With r2SCAN meta-GGA, we obtain for an O vacancy with added N near the interface of amorphous HfO2 on amorphous SiO2 (5.5 Å into the amorphous HfO2 from interface 1) (remark: one site in one model; the same calculation in HSE06 missed its lab check) a (0/-1) charge transition level above the VBM of amorphous HfO2 of 1.62 eV.